## Ni3Pt2Ga10 (0001) surface in R-3m
RPBE results
E_ads(C) from RPBE: 4.13 eV
ΔE_ads(CH3) at the RPBE level: 0.76 eV
RPBE ΔΔE_ads (C − CH3): 3.37 eV

## La3CuO2S3 in Pnma
r2SCAN results
formation energy per atom: -2.7 eV per atom

## MnTcSi14N32 in P-1
r2SCAN results
formation energy per atom: -0.5 eV per atom

## Ca3SnS4 in Pm-3m
r2SCAN results
bulk elastic modulus: 61 GPa

## CoRuAl2 in Fm-3m
r2SCAN results
bulk elastic modulus: 184 GPa

## Ni3Ge3V2O12 in I212121
r2SCAN+U results
volume: 10 Å^3/atom

## W3Se2S4 in Cm
vdW-DF3-opt2 results
volume: 19 Å^3/atom

## Y3Si6N11 in P4bm
r2SCAN results
volume: 12 Å^3/atom

## TbWN3 in Iba2
HSE06 results
remark: 4f levels left out
computed smallest valence-to-conduction band separation at the same k-point: 2.25 eV

## TaO(AsO4) in P41212, neutral O vacancy
r2SCAN results
ΔM_tot per vacancy: 0.00 Bohr magnetons

## AgCuMgSiS4 in Pc
HSE06 results
volume: 20 Å^3/atom

## Cs3K(TeO3)2 (100) surface in P-1
HSE06, as a correction to r2SCAN+rVV10 results
remark: about 0.7 eV less on a face of like energy
HSE06 depth of the valence band maximum below the vacuum level: 5.30 eV
electron affinity (EA) from the HSE06 hybrid functional: 0.74 eV